First-principles data

The In_Hf–La_Hf pair in m-HfO2 (charge -1, spin 1/2, about C1 symmetry, nucleus: O with 1 O at 2.12 Å and 3 Hf at 2.16 to 2.18 Å, with the most spin) was studied in r2SCAN on HSE06 geometries (remark: this charge is never the stable one), where its quadrupole coupling eQVzz/h of ¹⁷O equals -6.74 MHz and its net spin on the atom (in its Voronoi cell) equals 0.466 electrons.
The W_Hf–O_i pair in HfZrO4 (Pc, monoclinic) (polar orthorhombic phase, Hf and Zr in alternate (001) planes, charge -1, spin 1/2, about C1 symmetry, nucleus: O with 1 W at 2.10 Å, 2 Zr at 2.22 to 2.38 Å and 1 Hf at 2.31 Å, 2.1 Å from the atom with the most spin) was studied in r2SCAN on HSE06 geometries (remark: the sign means little, as η is near 1), where its quadrupole coupling eQVzz/h of ¹⁷O equals 1.53 MHz.